Calculated properties

According to HSE06, Si on Al's site next to Ti on Al's site in wurtzite AlN [P63mc] (charge +1, spin 1/2, about C1 symmetry, nucleus: Al with 4 N at 1.88 to 1.89 Å, 3.14 Å from the atom with the most spin) (remark: the isotropic part lacks core polarization) has an isotropic component of the aluminum-27 hyperfine interaction of 9.59 MHz and a ²⁷Al anisotropic hyperfine constant b (A∥ = a + 2b) of 0.88 MHz. According to ωB97M-V/SMD//B3LYP-D4, the first transition state in the aqueous cleavage of the Si-C bond of SiF3-C≡CH (a cluster model of a low-k film, as made or after a plasma) by acid hydrolysis with H3O⁺ (3 further explicit waters, etchant at 1 mol/L, associative path; at this point: Si-O forms and 2 H transfers) has a Wiberg bond index (WBI) for the Si-C bond to the departing group of 0.75, a q_IAO(central Si) of 1.94 e, an IAO charge on the leaving C of -0.51 e and a Wiberg bond index of the forming Si–O bond of 0.41. According to HSE06, a vacant germanium site in rutile GeO2 (M_tot = 2 μ_B at q = 0, M_tot = 1 μ_B at q = -1) (remark: the same atoms are lower as another defect; such energies were too low in their lab check) has a classical (Franck-Condon) emission energy for radiative electron capture at charge 0 of 0.74 eV, an E_abs for electron photoemission to the conduction band from q = -1 (vertical) of 3.13 eV, an Eem^vert (h⁺ capture, initial q = -1) of 0.65 eV and a vertical absorption energy for exciting a valence band electron to the defect at charge 0 of 3.04 eV. According to PBEsol on HSE06 geometries, Nb on Hf's site next to interstitial H in monoclinic HfO2 [P21/c] (charge +1, spin 1/2, about C1 symmetry, nucleus: Hf with 7 O at 2.04 to 2.24 Å, 3.38 Å from the atom with the most spin) has a spin-up minus spin-down electron count in the atom's Voronoi cell of 0.013 electrons. At the r2SCAN ΔSCF on r2SCAN+rVV10 geometries level, a surface O atom (bonded to 3 Al, and to Ga of the adsorbate; 0.5 Å below the adsorbate-free surface's top heavy atom) beside reacted GaMe3 (split into C2H6Ga (on O) and CH3 (on Al)) on bare a-Al2O3 (areal coverage of 0.90 per square nanometer) (remark: its lab check passed, but had no case like this; one small patch, and a learned potential made the glass; other products may be lower) shows an O 1s BE (vs. E_vac of the adsorbate-free surface, one-point calibration to experiment) of 536.56 eV, an O 1s binding energy shift relative to the substrate peak of -0.31 eV, an initial-state O 1s chemical shift referenced to the substrate signal of -0.04 eV and an O 1s final-state shift vs. the substrate line of -0.27 eV. According to a collision-limit estimate on CCSD(T)//PBE0-D3(BJ), the gas-phase reaction VCl3(OH) → VCl3 + OH (remark: not checked against measurements; the program warned about an electronic state) has a maximum possible log10 k∞ at 200 °C, k∞ in s⁻¹ of -21.8, a maximum possible log10 k∞ at 300 °C, k∞ in s⁻¹ of -15.0 and a maximum possible log10 k∞ at 400 °C, k∞ in s⁻¹ of -10.2. According to LAK on r2SCAN geometries, an O atom (bonded to 1 In and 2 Ga; 2.38 Å from the defect) at an O vacancy holding one H (charge -1; as H on metal; the missing O was bonded to 1 In and 2 Ga; nearest metals Ga at 1.7 Å, In at 1.8 Å, Ga at 2.2 Å, Ga at 3.2 Å and Ga at 3.3 Å) in amorphous In-Ga oxide (In:Ga = 1:5) (remark: such values missed their lab check; a learned potential made the glass; metals trap two of the electrons, and in HSE06 such forms are almost never as stable as charge +1) has an oxygen-17 quadrupolar coupling C_Q of 4.73 MHz. At the HSE06 level, near-interfacial H_i defect in an a-La2O3/a-SiO2 stack (d = 2.8 Å from interface 1 into a-La2O3, first shell: 1 La / 1 O (charge +1), 4 La (charge -1)) (remark: one site in one model; the H stays a proton, with its electrons on the stack's own atoms) shows an integrated spin density in charge state 0 of 1 μ_B, a shortest bond distance from the H atom, to a neighbouring O, charge state 0 of 0.981 Å, a q_IAO(H), charge state 0 of 0.31 e and a maximum Hirshfeld spin moment on a single atom (La), charge state 0 of 0.19 μ_B. At the HSE06 level, the complex formed by oxygen at a substitutional site and oxygen at a substitutional site in C [Fd-3m, No. 227] (charge +1, spin 1/2, about Cs symmetry, nucleus: O with 2 C at 1.40 Å, part of the defect, 2.03 Å from the atom with the most spin) shows an integrated p spin density inside the atomic PAW sphere of 0.068 electrons. At the harmonic transition-state theory on RPBE//rev-vdW-DF2 level, the reaction AlCl3* → AlCl2* + Cl* on Al-terminated γ-TiAl(110) precovered with 4.4 N(CH3)2 per nm² (simulation cell of 1.37 nm² in the surface plane) (remark: the saddle has no imaginary mode on a rigid slab; the layer rearranges into a higher form than its reference, and a lower one may exist; any barrier to entering the layer is left out; may be too fast, as any rise to the separated fragments isn't counted) shows a log10 of the reactive sticking coefficient at 300 °C, neglecting site blocking by the layer of -15.6. According to HSE06 ΔSCF, an N atom (bonded to 2 H at 1.03 to 1.04 Å, 1 Si at 1.79 Å and 1 Ga at 1.99 Å; bonded to the added H; 1.2 Å into the amorphous Si3N4 from the interface at the metal face (0001) of Al0.25Ga0.75N) at interstitial H (charge +1; 1.8 Å into the amorphous Si3N4 from the interface at the metal face (0001) of Al0.25Ga0.75N) in a stack of Si3N4/Al0.25Ga0.75N stack with interfaces on the polar Al0.25Ga0.75N faces (remark: atoms' shifts narrowly missed their lab check; one small model of the interface; includes a wider rearrangement of the stack; a bond of the stack has broken; includes this model's interface dipole; not converged with the cell's size) has a N 1s binding energy shift referenced to the average in the interior of defect-free Al0.25Ga0.75N of 1.72 eV. According to optB86b-vdW on r2SCAN geometries, Pd on Nb's site in Nb2N [P-31m] (remark: not checked against measurements) has a defect formation energy of dissolved Pd, chemical potentials fixed by bulk Pd and bulk Nb of 2.32 eV. According to PBE0-D4//rev-vdW-DF2, solid Ti(C6H10NO2)2(OtBu)2 (C6H10NO2 has SMILES CC([O-])=CC(=O)N(C)C) (crystalline molecular solid, C2/c symmetry, primitive-cell Z = 2) (remark: the same calculation in rev-vdW-DF2 missed its lab check on differences between like compounds; melting and decomposition are ignored; this method overstates metal-organics' vapor pressures, on average over tenfold) has a log10 VP (Pa, 25 °C) of -1.6, a log10 VP (Pa, 100 °C) of 2.8, a log10 VP (Pa, 150 °C) of 4.9, a log10 VP (Pa, 200 °C) of 6.5 and a sublimation temperature T_sub at a vapour pressure of 1 mmHg of 359 K. According to optB88-vdW//rev-vdW-DF2, an adlayer of CO on Al-terminated Ni2Al3(10-11) (1.21 nm² cell) (remark: not checked against measurements; the surface itself rearranges; a forced packing, past saturation) has an integral adsorption energy per adsorbate at 14.1 nm⁻² (negative if bound) of -0.60 eV. According to PBEsol at r2SCAN's lattice, the complex formed by substitutional nitrogen on the oxygen site and substitutional silicon on the zirconium site in monoclinic ZrO2 [P21/c, No. 14] (charge -1, at a 4-fold site of O, C1 symmetry, local vibrational mode: the 3rd highest of 3, shared by the defect's Si and N) (remark: its lab check passed, but had no case like this; may lie within the host's longitudinal optical band) has a harmonic frequency of 794 cm^-1. At the rev-vdW-DF2//r2SCAN+rVV10 level, a neutral Bi atom on P's site in H-covered 2×2 GaP(001) surface (one H atom per surface dimer, 1.18 nm² supercell) (remark: r2SCAN+rVV10 missed its lab check) shows a segregation energy from the ninth atomic layer to the top atomic layer (a threefold site next to one anion) (negative if favourable) of -1.56 eV, a layer-9-to-layer-3 segregation energy, counting atomic layers (negative means favourable) of -0.68 eV, a layer-9-to-layer-5 segregation energy, counting atomic layers (negative means favourable) of -0.06 eV and a ΔE(9→7) for segregation between atomic layers (negative if favourable) of -0.13 eV. According to PBEsol on r2SCAN geometries, substitutional rhenium on the nickel site in Ni3Si [Pm-3m, No. 221] (remark: not checked against measurements) has a defect formation energy of dissolved Re, chemical potentials fixed by bulk Re and bulk Ni of 1.71 eV. At the HSE06 on r2SCAN geometries level, a Ga atom (bonded to 4 O; 3.31 Å from the defect) at an O vacancy with one H 2.2 Å away (charge -1; as H on metal; the missing O was bonded to 2 Ga and 1 Zn; the metals nearest to the vacant site are Ga at 1.6 Å, Ga at 1.7 Å, Zn at 2.4 Å, Ga at 3.0 Å and Ga at 3.1 Å) in amorphous ternary oxide containing gallium and zinc in a mole ratio of 5 to 1 (remark: such values missed their lab check; a learned potential made the glass; metals trap two of the electrons) shows a C_Q (e²qQ/h) of ⁷¹Ga of 19.0 MHz. According to TASK on r2SCAN geometries, anatase TiO2 (I41/amd) doped with Zr on 6.25% of the Ti sites (1.8×10²¹ cm⁻³) (periodic dopants in the neutral charge state, lattice vectors of the r2SCAN-relaxed undoped host, spin-orbit effects omitted) (remark: not checked against measurements) has an energy shift of the top of the valence band on doping, with the cores of the host atoms lined up of -0.020 eV, an unfolded spectral weight of the valence band maximum of 98 %, a Zr contribution to the valence band maximum of 0.2 %, a shift of the conduction band minimum on doping, referenced to the host atomic cores of 0.038 eV, a spectral weight retained by the conduction band edge of 92 % and a Zr-projected weight of the conduction-band edge of 0.7 %. At the HSE06 on r2SCAN geometries level, a Ga atom (bonded to 5 O; 2.51 Å from the defect) at interstitial H (charge +1; as a hydroxyl; nearest metals Ga at 2.3 Å, Ga at 2.4 Å, Ga at 2.4 Å, Ga at 2.5 Å and Ga at 2.9 Å) in amorphous Ga2O3 (remark: such values missed their lab check; a learned potential made the glass) shows a C_Q (e²qQ/h) of ⁷¹Ga of -13.0 MHz. At the PBEsol level, an adsorbed Sn4 cluster on the basal plane of monolayer 1T-PtSe2 (most stable structure located, not reacted with the substrate) (remark: the same calculation in r2SCAN+rVV10 missed its lab check; the program warned about an electronic state) shows a binding energy per atom relative to free atoms (positive = bound) of 2.83 eV. At the rev-vdW-DF2 level, an ordered monolayer of the phosphonic acid C11H25O4P (R-PO(OH)2 → RPO3H* + ½ H2, R = 11-hydroxyundecyl) on bare Al(111) surface (4.15 × 10¹⁴ molecules/cm², 2 per cell) shows a number of gauche dihedrals in the tail chains of 0 per cell, a ⟨N_bonds⟩ (molecule–surface) of 2 per molecule and a mean O_ads–Al_surf bond length of 1.94 Å. According to harmonic transition-state theory on rev-vdW-DF2, the reaction Si3H8* → SiH3SiHSiH3* + H* on Si-terminated tetragonal WSi2(112) precovered with 8.0 Cl per nm² (1.24 nm² cell) (remark: this method missed its lab check on clean surfaces' barriers; the surface itself rearranges; the layer rearranges into a lower form than its reference; the layer has a lower arrangement that the search missed; counts from the reactant's rearranged layer; the top may be too high, as its layer is in a higher form than the reactant's; may include a further rebuilding of the surface) has a log10(k1/s⁻¹), forward step, T = 200 °C of -5.1, a log10(k1/s⁻¹), forward step, T = 300 °C of -2.3 and a log10(k1/s⁻¹), forward step, T = 400 °C of -0.3. According to LAK on r2SCAN geometries, an O atom (neighbours Ga at 1.85 Å (which has 4 O), Zn at 1.94 Å (4 O), In at 2.13 Å (3 O); 2.68 Å from the defect) at an O vacancy holding one H (charge -1; as H on metal; the missing O was bonded to 1 In and 2 Zn; nearest metals Zn at 1.6 Å, Zn at 1.8 Å, In at 1.8 Å, Zn at 2.8 Å and In at 2.9 Å) in amorphous phase of In-Ga-Zn-O with 1:1:4 cation stoichiometry (remark: such values missed their lab check; a learned potential made the glass; metals trap two of the electrons, and in HSE06 such forms are almost never as stable as charge +1) has an oxygen-17 quadrupolar coupling C_Q of 4.31 MHz and an electric-field-gradient (EFG) asymmetry η of 0.87.